RuO(EtCp) adsorbed on Ru(10-15) / rev-vdW-DF2 / Ru-C bond length within the adsorbate 2.38 Å / Ru-O bond length within the adsorbate 2.01 Å
Ru(acac)2(CO) adsorbed on Ru/Si-terminated CsCl-type RuSi(110), acac: acetylacetonate / rev-vdW-DF2 / Ru-C bond length within the adsorbate 1.96 Å